First-principles data

Formula  Symmetry  Theory  Remark  ΔEf [eV atom⁻¹]
monoclinic TaNaOCl4  C2/m  optB88-vdW  -  -2.15
hexagonal AgZr2Sc6  P-62m  PET-OMat-S (machine-learned potential)  -  -0.06
monoclinic CdAg2GeTe2S2  C2  r2SCAN+D3(BJ)  doubtful: it includes the strain energy of another functional's geometry  -0.29
orthorhombic GaZn2LaGe  Imm2  r2SCAN+SOC  -  -0.53
orthorhombic Sc5PS4  Immm  optB88-vdW  doubtful: it includes the strain energy of another functional's geometry  -2.13
monoclinic Ag2Ca3F8  P2/m  SevenNet-0 (machine-learned potential)  -  -2.93
hexagonal AlZrMg  P-62m  r²SCAN  -  -0.25
La4As2TeS  Imma  r²SCAN  -  -2.01